PBE0-D3(BJ)/SMD//B3LYP-D4 run on the aqueous cleavage of the Si-Sn bond of SiH2(OH)-SnH3 (a cluster model of SiGeSn) by F⁻, 3 further explicit waters, etchant at 1 mol/L, direct path with no adduct (remark: this method missed its lab check) finished: free energy of the pre-reaction complex with respect to the isolated reactants at 25 °C = 19.5 kJ/mol, free energy of TS1 (forming Si-F, breaking Si-Sn) relative to isolated reactants at 25 °C = 50.8 kJ/mol, Gibbs free energy change from the separated reactants to the bond-cleaved intermediate bearing a new group on the central atom at 25 °C = -10.1 kJ/mol, ΔG(separated reactants → TS2) at 25 °C (H transfer) = 18.7 kJ/mol, product-complex free energy at 25 °C, referenced to the free reactants = -34.7 kJ/mol
r²SCAN-D4/SMD//B3LYP-D4 run on OH⁻ attack on an InCl2(H2O)-PH2 cluster representing InP with In–P bond rupture in aqueous medium, hydrolysis reaction, 3 additional explicit waters, etchant concentration 1 mol/L (remark: this method missed its lab check; includes the metal's uptake of water; the metal may hold too few waters) finished: free energy of the pre-reaction complex with respect to the isolated reactants at 25 °C = -40.9 kJ/mol, Gibbs energy of the first transition state relative to the separated reactants (3 H transfers, 25 °C) = 41.9 kJ/mol, free energy of the intermediate with respect to the isolated reactants at 25 °C (bond unbroken, no new group on the metal center except water) = -10.1 kJ/mol, ΔG of TS2 vs. separated reactants (In–P cleavage, 25 °C) = -0.9 kJ/mol, product-complex free energy at 25 °C, referenced to the free reactants = -7.5 kJ/mol
ωB97M-V/C-PCM//B3LYP-D4 run on water-induced Ge–O bond scission in aqueous GeCl2(OH)-OGeH3 (a molecular model of GeO2), 3 additional explicit water molecules, pure water, associative mechanism (remark: this method missed its lab check) finished: free energy of the pre-reaction complex with respect to the isolated reactants at 25 °C = 17.8 kJ/mol, free energy of the Ge–O bond-forming transition state TS1 relative to the isolated reactants at 25 °C = 28.7 kJ/mol, Gibbs free energy at 25 °C of adduct intermediate Int1 referenced to the infinitely separated reactants = 13.3 kJ/mol, ΔG(separated reactants → TS2) at 25 °C (H transfer) = 24.8 kJ/mol, free energy of intermediate 2 (an adduct) with respect to the isolated reactants at 25 °C = 29.4 kJ/mol, G_rel of the 3rd intermediate (adduct, T = 25 °C, zero at isolated reactants) = 15.3 kJ/mol
PBE0-D3(BJ)/SMD//B3LYP-D4 run on aqueous cleavage of the Si-H bond of SiH(SiH3)2-H (a cluster model of silicon) by HO2⁻ (keeping its O-O bond), 1 M etchant, 3 more waters treated explicitly, associative channel (remark: this method missed its lab check) finished: free energy of the pre-reaction complex with respect to the isolated reactants at 25 °C = 26.9 kJ/mol, free energy of the Si–O bond-forming transition state TS1 relative to the isolated reactants at 25 °C = 33.6 kJ/mol, G(adduct intermediate) − G(separated reactants) at 25 °C = 26.0 kJ/mol, Gibbs energy change from the separated reactants to transition state 2 (Si–H bond scission accompanied by hydrogen transfer) at 25 °C = 65.6 kJ/mol, product-complex free energy at 25 °C, referenced to the free reactants = -22.3 kJ/mol